tetragonal BeS (beryllium sulfide) in P4_2/mnm, tetragonal, +1.5% biaxial strain in the (001) plane / PET-MAD-S 1.6 (machine-learned potential) / mean atomic volume: 15.4 Å^3/atom
rhombohedral InAl3Mg2Se8 in R-3m, rhombohedral / DFT (PBEsol) / isotropic aggregate V_S: 2.349 km s⁻¹ / θ_D from elastic constants: 275.9 K
trigonal Al2Ga3InAs6 in P3m1, trigonal / HSE06 hybrid DFT / computed band gap: 1.04 eV
MgYZn4 in Immm / rev-vdW-DF2 / mean atomic volume: 18.9 Å^3/atom
orthorhombic RuPtW2 in Amm2, orthorhombic / DFT (PBEsol) / computed band gap: 0.00 eV
NaAsSe2 in R-3m / DFT (PBEsol) (remark: doubtful) / mean high-frequency relative permittivity: 14.25 / isotropically averaged refractive index n(λ → ∞): 3.776
hexagonal Ga4Se3S in P6_3mc, hexagonal, +1.2% biaxial strain in the (0001) plane / r2SCAN+D3(BJ) / cell parameter a: 3.757 angstrom / lattice parameter c: 31.68 angstrom / ρ: 4.699 g/cc / average nearest-neighbor distance: 2.428 angstrom / min. Ga–1NN distance: 2.382 angstrom / first-shell Ga bond distance (max.): 2.457 angstrom
rhombohedral Mg2SrTeO6 in R-3, rhombohedral, at 7.5 GPa / G0W0+BSE / E_B of the lowest-lying direct exciton: 1.361 eV / lowest bright exciton energy: 6.335 eV / n at 589 nm including e–h interaction: 1.794
tetragonal NiZr2Hf in P4/mmm, tetragonal / DFT (PBEsol) / mean atomic volume: 18.7 Å^3/atom
rhombohedral Ga5InAs6 in R3, rhombohedral / MS-PBEl / mean atomic volume: 24.1 Å^3/atom
monoclinic Au3NaK2C6 in C2/m, monoclinic / r2SCAN meta-GGA / mean atomic volume: 21.8 Å^3/atom
Ba2CuNiGe6 in Amm2 / r2SCAN meta-GGA / first-shell Ge bond distance (max.): 2.749 angstrom
La2CdCuSi2 in P-6m2 / DFT (PBEsol) / DOS within ~0.2 eV of E_F: 0.823 states/eV per atom / G_VRH: 39.17 GPa / Hill Young's modulus E_H: 100.8 GPa / single-crystal elastic constant C11: 157.6 GPa / single-crystal elastic constant C12: 56.56 GPa / single-crystal elastic constant C13: 59.57 GPa
tetragonal SrN2 (strontium diazenide) in I4/mmm, tetragonal / DFT (PBEsol) / mean atomic volume: 14.8 Å^3/atom
tetragonal CoAgCuBr4 in I-4, tetragonal, +3% uniaxial strain along [110] / LDA+U / maximum atom-resolved spin moment: 2.626 Bohr magnetons
open-framework silicon (Si24) in Cmcm, orthorhombic, +1.6% uniaxial strain along [010] / HSE06 hybrid DFT / lowest Γ-point phonon frequency excluding acoustic modes (imaginary reported as negative): 62.17 1/cm